First-principles data

With HSE06 ΔSCF on r2SCAN+rVV10 geometries, we obtain for a surface Al atom (bonded to 3 O, and to Co of the adsorbate; 0.4 Å above the adsorbate-free surface's top heavy atom) beside the adsorbed product of the step CCTBA → CO* + C11H10Co2O5* (CCTBA dissociates at its Co-C bond) on clean α-Al₂O₃(0001) surface (coverage 0.73 per nm²) (remark: its lab check passed, but had no case like this; the product may have lower forms) an Al 2p3/2 chemical shift referenced to the substrate's own Al 2p3/2 line of -0.52 eV.